Calculated properties

Formula, Theory, Remark, Segregation energy relative to the same defect in bulk CoSi2 (negative = favourable) [eV]
diffusion of the Si self-interstitial along the Σ11 (113)[1-10] symmetric tilt grain boundary in fluorite CoSi2, PBEsol, "not checked against measurements; the defect's lowest form includes an antisite, and might come apart", -0.29